Calculated properties

* hydroxylated (101) face of α-cristobalite SiO2 with 4.9 OH nm⁻² present as single silanols, band of the rock of CH3 bonded to C (mixed with the wag of CH2 bonded to C and Zn; C-C stretch of CH3 bonded to C; the lower in wavenumber of 2 such; one mode per cell) at the reacting site after the step O-SiMe3* + ZnEt2 → O-ZnEt* + SiMe3Et (earlier: SiMe3(NMe2) binds at O-H and loses NMe2 as HNMe2), 1.6 nm² cell: rev-vdW-DF2 (remark: not checked against measurements; the product may have lower forms) out-of-plane IR intensity per cell 1.4 km/mol